When P_Si–H_i in hafnon (HfSiO4) (-1 charge state, S = 1/2, symmetry close to C1) is calculated with hybrid DFT (HSE06) (remark: this charge is never the stable one), the net spin on all the H atoms is 0.09 electrons, the net spin on all the Hf atoms is 0.07 electrons, the net spin on all the O atoms is 0.38 electrons, the net spin on all the P atoms is 0.44 electrons and the net spin on all the Si atoms is 0.03 electrons.
When Mg on Al's site in InAl3P4 [P-43m] (an ordered alloy) is calculated with DFT (r2SCAN) (remark: this charge state isn't settled), the distance from the Mg atom to its nearest neighbour, P (charge 0) is 2.46 Å and the displacement of the Mg atom from the lattice site (charge 0) is 0.12 Å.
We ran r2SCAN with half a core hole on an O atom (neighbours Ga at 1.81 Å (which has 4 O), Ga at 1.84 Å (5 O), Zn at 2.06 Å (4 O)) in amorphous Ga-Zn mixed oxide with a molar Ga-to-Zn ratio of 2:1 (defect-free, melt-quenched sample 8, broadened by 1 eV, energy scale aligned to the experimental peak of ZnO) (remark: such values missed their lab check; a learned potential made the glass) and found that its onset of the O K-edge absorption (where the cross-section reaches 0.25 Mb) is 532.74 eV, its centroid of the O K-edge absorption (over 528 to 548 eV) is 539.23 eV and its peak energy of the O K-edge absorption (the only peak) is 536.6 eV.
We ran r2SCAN+rVV10 on an anatase-based superlattice with TiO2 and ZrO2 layers parallel to the (100) plane (period: 2 + 2 cation planes, stress: zero, space group: P2/c) (remark: not checked against measurements) and found that its mean bond length of Ti is 1.963 Å, its shortest bond of Ti is 1.871 Å, its effective coordination number of Ti is 5.5, its largest displacement of Ti from its ideal site is 0.10 Å, its mean bond length of Zr is 2.065 Å and its shortest bond of Zr is 2.026 Å.